Simulation summary

We ran r2SCANh on orthorhombic Ga<sub>2</sub>AlBP<sub>4</sub> in Amm2, orthorhombic and found that its volume is 18 Å³ per atom.
When monoclinic IrSnTe in P2<sub>1</sub>/c, monoclinic is calculated with PET-OMat-S (machine-learned potential), the lowest optical phonon at the zone centre (negative if imaginary) is 63.87 cm⁻¹.
We ran PBEsol on trigonal LaZrTaO<sub>6</sub> in P-31c, trigonal and found that its shear modulus (Hill average) is 55.76 GPa, its Young's modulus (Hill average) is 147.7 GPa, its elastic constant C11 is 274.3 GPa, its elastic constant C12 is 141.3 GPa and its elastic constant C13 is 94.97 GPa.
When monoclinic In<sub>5</sub>GaN<sub>2</sub>Bi<sub>4</sub> in C2, monoclinic is calculated with PBEsol, the calculated band gap is 0.0 eV.